the intermediate of the Sn(OH)-OSnOH + H₃PO₄ reaction (SnO cluster model, Sn–O cleavage, in water) (3 further explicit waters, etchant at 1 mol/L, a path on which the metal first binds the new group; at this point: with the bond whole and a new group other than water on the metal) was studied in ωB97M-V/SMD//B3LYP-D4, where its Wiberg bond index of the Sn–O bond to the leaving group equals 0.45, its q_IAO(central Sn) equals 1.14 e and its charge of the departing O atom in the intrinsic atomic orbital basis equals -0.85 e.
Within r2SCAN+rVV10, polar orthorhombic (Pca21) Hf0.25Zr0.75O2 with Mg on 3.12% of the cation sites and compensating vacancies on 1.56% of the O sites (stress-free, one quasi-random Zr24Hf7MgO63 cell, uniform polarization reversal through the tetragonal structure) (remark: not checked against measurements) is found to have a ΔEsw (switching barrier) of 37.7 meV per formula unit, an E_reversed − E_initial (dopants fixed in place) of 9.7 meV per formula unit and a half the switched polarization along c of 49.4 μC/cm2.
Within r2SCAN+rVV10, a surface Al atom (bonded to 7 Al, and to O of the adsorbate; 0.2 Å above the adsorbate-free surface's top heavy atom) beside intact adsorbed HCOOH on bare Al(111) surface (coverage 0.91 per nm²) is found to have a minimum Al–Al bond length of 2.73 Å, a longest Al–Al bond of 2.96 Å and a surface–adsorbate Al–O bond length of 1.80 Å.
Within r2SCAN on r2SCAN+rVV10 geometries, a surface Ir atom (bonded to 9 Ir, and to C and Co of the adsorbate; 0.1 Å above the adsorbate-free surface's top heavy atom; one of 3 alike) beside intact adsorbed dicobalt hexacarbonyl tert-butylacetylene on bare Ir(111) surface (coverage 0.63 per nm²) (remark: partly dissociated, with a bond stretched by over 18%; at best metastable, as a reacted form is lower) is found to have a ground-state q_Bader(Ir) of 0.02 e, a Bader charge on core-ionised Ir, counting the hole's positive charge of -0.14 e and a spread of the Ir 4f7/2 initial-state shifts across like atoms (highest minus lowest) of 0.20 eV.
the reaction AlCl* → Al* + Cl* on Al/Rh-terminated RhAl(110) precovered with 5.9 Cl per nm² (1.01 nm² cell) was studied in r2SCAN+rVV10//rev-vdW-DF2 (remark: this method puts whole depositions too far uphill; an adsorbed state may be short-lived), where its energy of reaction with all species adsorbed separately equals 1.45 eV.
Within r2SCAN+rVV10 on rev-vdW-DF2 geometries, an ordered monolayer of the sulfonic acid C8H18O3S (R-SO3H → RSO3* + ½ H2, R = octyl) on clean platinum (111) surface (3.75 molecules per nm², 1 per cell) (remark: not checked against measurements) is found to have a reaction energy per molecule relative to the uncoated surface and gas-phase molecules (negative = favorable) of -1.24 eV and a substrate work function before coating of 5.84 eV.
Within HSE06, a Li-for-Zr substitution in HfZrO₄ (P1̄) (an ordered alloy) is found to have a nearest-neighbor Li-O distance (charge state +1) of 1.91 Å, a Li displacement from the ideal lattice site, charge state +1 of 0.80 Å, a nearest-neighbor Li-O distance (charge state 0) of 1.91 Å, a Li displacement from the ideal lattice site, charge state 0 of 0.58 Å, a nearest-neighbor Li-O distance (charge state -1) of 1.94 Å and a Li displacement from the ideal lattice site, charge state -1 of 0.35 Å.
Li on Ga's site next to Zr on Ga's site in beta-Ga2O3 (C2/m) (charge 0, spin 1/2, on the Ga site with 4 O at a mean 1.84 Å and the Ga site with 6 O at a mean 2.00 Å, about C1 symmetry, nucleus: Ga with 4 O at 1.83 to 1.86 Å, 3.29 Å from the atom with the most spin) was studied in r2SCAN on HSE06 geometries (remark: the isotropic part lacks core polarization; in a test radical the isotropic part was over 25% off the all-electron value), where its A_iso(⁶⁹Ga) equals -23.4 MHz and its ⁶⁹Ga anisotropic hyperfine parameter b (A∥ = a + 2b) equals 0.62 MHz.
substitutional Pt on the Ta site in amorphous Ru₃₇Ta₃₇N₂₆ (mean over sites) was studied in PBEsol on r2SCAN geometries (remark: not checked against measurements; a learned potential made the glass; only 2 sites gave a value; sites were chosen for an easy hop of the host's atom), where its vacancy binding energy, Eb, with a neighbouring Ta vacancy (positive if attractive) equals -0.08 eV, its ΔE‡ for the hop into a neighboring Ta vacancy equals 0.78 eV and its vacancy-assisted diffusion activation energy measured from the Ta self-diffusion value (difference of migration barriers, less the binding to the vacancy) equals -0.69 eV.
hydrolytic cleavage of the germanium–oxygen bond of the GeO model compound Ge(OH)-OGeOH by H₃O⁺ in aqueous acid (3 further explicit waters, etchant at 1 mol/L, associative path) was studied in ωB97M-V/C-PCM//B3LYP-D4 (remark: this method missed its lab check), where its relative free energy of the product complex (PC) at 25 °C, with the sum of the isolated reactants set to zero equals -4.2 kJ mol⁻¹.
Within RPBE//rev-vdW-DF2, H adatom on the Rh(211) surface with an initial Cl areal density of 5.6 nm⁻² (1.07 nm² cell) (remark: the same calculation in rev-vdW-DF2 missed its lab check on clean surfaces) is found to have a formation energy with H₂(g) as the reference state of -0.23 eV and an adsorption energy penalty vs. the clean surface (positive = weaker binding) of 0.20 eV.
Within r2SCAN on r2SCAN+rVV10 geometries, a surface Hf atom (bonded to 6 O, and to O of the adsorbate; 1.2 Å below the adsorbate-free surface's top heavy atom) beside intact adsorbed CoCp(CO)2 on clean monoclinic HfO₂(001) surface (coverage 0.95 per nm²) (remark: the surface is metastable, as it has a lower form; a bond of the surface opens; less sure, as electrons probably drifted into a level that the hole pulls down) is found to have a Bader charge on core-ionised Hf, counting the hole's positive charge of 2.71 e.
Within r2SCAN on HSE06 geometries, F on O's site in ZrSiO4 (I41/amd) (charge 0, spin 1/2, about Cs symmetry, nucleus: Zr with 7 O at 2.12 to 2.34 Å, with the most spin) (remark: hardly checked against measurements for such a metal; this charge is never the stable one; the orbital term is left out, and may be large; the isotropic part lacks core polarization; in a test radical the isotropic part was over 25% off the all-electron value) is found to have a ⁹¹Zr anisotropic hyperfine coupling constant b (A∥ = a + 2b) of 19.0 MHz.
Within r2SCAN, an O atom (bonded to 2 Ga and 1 Zn at 1.88 to 1.90 Å) in amorphous Ga-Zn mixed oxide with a molar Ga-to-Zn ratio of 2:1 (defect-free, quenched sample 5) (remark: such values missed their lab check; a learned potential made the glass) is found to have a NQCC C_Q for ¹⁷O of 5.18 MHz and an asymmetry parameter of the nuclear quadrupole interaction of 0.60.
Within r2SCAN ΔSCF, an In atom (with a share of the trapped electrons; neighbours O at 2.10, 2.19, 2.25 and 2.30 Å; nearest metal Ga at 2.67 Å; 1.52 Å from the defect) at an O vacancy with one H 3.5 Å away (charge -1; as H on metal; the missing O was bonded to 1 In and 2 Ga; the metals nearest to the vacant site are In at 1.5 Å, Ga at 1.7 Å, In at 2.6 Å, Ga at 2.9 Å and Ga at 3.2 Å) in a-In–Ga–Zn–O with cation ratio In:Ga:Zn = 1:2:1 (remark: not checked against measurements; a learned potential made the glass; metals trap two of the electrons, and in HSE06 such forms are almost never as stable as charge +1; without the cell's charged background, about 0.2 eV higher per unit of positive charge) is found to have an In 3d chemical shift in binding energy, referenced to the average of all In sites in the defect-free film of -0.82 eV.
Within r2SCAN+rVV10, SOCl₂ adsorbate on Si(111) with a complete Si–H termination layer (coverage 0.87 per nm², intact) (remark: at best metastable, as a reacted form is lower in r2SCAN+rVV10) is found to have a Q_Bader(adsorbate), net of -0.04 e and an adsorption-induced vacuum level shift of 0.40 eV.
An Al atom (in C2H6Al; bonded to 2 C, and to N and Ti of the surface) of the adsorbed product of the step AlMe3 → AlMe2* + Me* on clean (100) surface of TiN (coverage 0.86 per nm²) was studied in r2SCAN on r2SCAN+rVV10 geometries (remark: the program warned about the relaxation's electronic state; the product may have lower forms), where its ground-state q_Bader(Al) equals 1.83 e, its Bader charge on core-ionised Al, counting the hole's positive charge equals 1.45 e and its adsorbate Bader electron gain in the core-hole state (overstates charge transfer) equals 1.07.
Within HISS, missing O atom near the interface of a HfO₂ film on GaAs(110) (5.4 Å into the amorphous HfO2 from interface 1, the upper (110) face of GaAs against HfO2, at a site bonded to 3 Hf) (remark: one site in one model; a metastable level in HSE06; the same calculation in HSE06 missed its lab check) is found to have a +1/0 trap level above the GaAs valence band edge of 1.18 eV.
A free-standing 0.88 nm thick (110) film of Os2Al3 (I4/mmm) (4 atomic layers) was studied in PBEsol + non-self-consistent spin-orbit coupling on rescaled r2SCAN geometries, where its density of states at the Fermi level equals 0.879 states/(eV atom).
Within PBEsol on HSE06 geometries, a Sc-for-Ga substitution neighboring interstitial N in wurtzite GaN (charge +2, spin 1/2, about Cs symmetry, nucleus: Ga with 4 N at 1.94 to 1.96 Å, 3.57 Å from the atom with the most spin) (remark: the isotropic part lacks core polarization) is found to have an A_iso(⁶⁹Ga) of -6.36 MHz and a ⁶⁹Ga anisotropic hyperfine parameter b (A∥ = a + 2b) of -0.39 MHz.
Within r2SCAN, an O atom (neighbours Ga at 1.80 Å (which has 4 O), Ga at 1.86 Å (5 O), In at 2.14 Å (4 O); 3.3 Å from the defect) at an O vacancy with one H 2.8 Å away (charge 0; as H on metal; the missing O was bonded to 1 In and 2 Ga; the metals nearest to the vacant site are Ga at 2.1 Å, In at 2.2 Å, Ga at 2.6 Å, In at 2.8 Å and Ga at 3.2 Å) in amorphous In-Ga mixed oxide with a molar In-to-Ga ratio of 1:5 (remark: not checked against measurements; a learned potential made the glass; this form is never the stable one in HSE06) is found to have a contact hyperfine parameter for O-17 of -109 MHz, a smallest-magnitude principal value of the ¹⁷O hyperfine tensor of -96.0 MHz, an intermediate-magnitude principal value of the ¹⁷O hyperfine tensor of -96.0 MHz and a largest-magnitude principal value of the ¹⁷O hyperfine tensor of -136 MHz.
Within DD-r2SCAN, a F-for-O substitution neighboring a La-for-Hf substitution in hafnon (HfSiO₄) (in its lowest form at each charge) (remark: the supercell may bias an open shell's anisotropy; not checked against measurements) is found to have a slope of defect formation energy vs. (001) biaxial tensile strain, charge state +1, Fermi level at VBM of -312 meV/%, a rate of change of the formation energy with uniaxial-stress tensile strain along [100], q = +1, Fermi energy at the valence band edge, lowest value over orientations of -169 meV/% and a formation energy change per unit tensile strain under [100] uniaxial stress, highest value over orientations, q = +1, EF at the valence band maximum of -127 meV/%.
Within B2GP-PLYP-D3(BJ)//ωB97X-D3(BJ), the gas-phase dissociative electron attachment e⁻ + VCl3(NiPr2) → VCl2(NiPr2) + Cl⁻ (remark: not checked against measurements; spin-contaminated) is found to have a thermodynamic threshold energy at 0 K of -0.82 eV.
substitutional Nb at a site 5.4 Å below the Cu(100) surface was studied in rev-vdW-DF2, where its perpendicular height of niobium measured from the outermost atoms of the clean surface equals -5.29 Å, its Nb off-centering distance equals 0.06 Å, its d_min(Nb–Cu) equals 2.59 Å, its net Bader charge of Nb equals 0.95 e and its maximum relaxation distance of any host atom equals 0.16 Å.
Within TASK, a Si dangling bond (backed by two C and one N) with Sb substituted for the Si, near the interface of nitrided SiO₂ on 4H-SiC(112̄0) (0.7 Å into the 4H-SiC from interface 2) (remark: one site in one model; shallow levels aren't counted) is found to have a stable charge state across the 4H-SiC band gap of 0.00 e.
Within rev-vdW-DF2, an ordered monolayer of the carboxylic acid C19H38O2 (R-COOH → RCOO* + H*, R = octadecyl, H* on a surface anion) on bare m-ZrO₂(001) surface (2.48 molecules per nm², 2 per cell) (remark: this kind of calculation missed its lab check; such tilts were far too large; includes a rearrangement of the surface) is found to have an average cant angle of the tails, measured from the surface normal of 64 °.
Within rev-vdW-DF2, the reaction Ru(Me-amd)2(CO)2* + O* → Ru(CH3NC(CH3)NCH2)(Me-amd)(CO)2* + OH* on Ru(10-15) precovered with 5.9 O per nm² (1.69 nm² cell, Me-amd: N,N'-dimethylacetamidinate) (remark: this method missed its lab check on clean surfaces' barriers; the layer rearranges into a higher form than its reference, and a lower one may exist; the search may have missed a lower arrangement of the layer; it binds differently on the clean surface; the clean surface's cell may differ in width) is found to have a coverage-induced shift of the transition-state energy from its clean-surface value, both relative to the gas phase of 2.41 eV.
Within harmonic transition-state theory on r2SCAN+rVV10//rev-vdW-DF2, the reaction AlH(CH3)2* → AlH(CH3)* + CH3* on Al-terminated RuAl(100) precovered with 1.9 tmm per nm² (1.07 nm² cell, tmm: trimethylenemethane) (remark: the same calculation in rev-vdW-DF2 missed its lab check on clean surfaces' barriers) is found to have a log10 kf(200 °C) in s⁻¹ of 0.0, a log10 kf(300 °C) in s⁻¹ of 2.2, a log10 kf(400 °C) in s⁻¹ of 3.8, a log10 of the reverse rate constant in s⁻¹ at 300 °C, per site at unit coverages of 5.9 and a log10 of the reactive sticking coefficient at 300 °C, neglecting site blocking by the layer of 0.0.
An O atom (bonded to S and Zn of the surface; O-surface S 1.51 Å, O-surface Zn 1.96 Å; one of 2 alike) of reacted O3 (split into 3 × O (on S and Zn)) on bare zinc-blende ZnS(110) (coverage 0.82 per nm²) was studied in r2SCAN ΔSCF on r2SCAN+rVV10 geometries (remark: its lab check passed, but had no case like this; other products may be lower), where its O 1s binding energy (referenced to the vacuum level of the adsorbate-free surface, calibrated to one measured line) equals 536.57 eV.
Within HSE06-D3(BJ) on r2SCAN+rVV10 geometries, one F atom on free-standing pristine monolayer 1H-MoS2 (remark: r2SCAN+rVV10 missed the one such barrier measured; bonds of the sheet break open; the atom probably desorbs more easily than it passes; partly strain, at r2SCAN+rVV10's lattice constant) is found to have an energy barrier from its landing spot through the sheet to the opposite side of 3.33 eV.
Br-doped wurtzite CdS (P6₃mc) with Br on 2.78% of the S sites (5.5×10²⁰ cm⁻³) (periodic array of neutral dopants, at the undoped r2SCAN+rVV10 lattice, no spin-orbit coupling) was studied in LAK on r2SCAN geometries (remark: the same calculation in HSE06 missed its lab check), where its theoretical band-gap change ΔEg for jellium electron doping of the pure host to the same carrier concentration equals 0.000 eV, its absorption-edge upshift ΔE (undoped host + jellium, same electron concentration n) equals 1.026 eV, its electron optical mass in the jellium-doped pure host at equal carrier density equals 0.382 m₀ and its unscreened ħω_p (undoped host, same electron count, jellium background) equals 1.41 eV.
the elementary step CH₃CH₂CH₂C* → CH₃CH₂CHC* + H* on the Si-terminated (210) surface of HfSi (cell with b < c < a) was studied in rev-vdW-DF2 (remark: this method missed its lab check), where its transition-state energy relative to the adsorbed reactant equals 0.54 eV.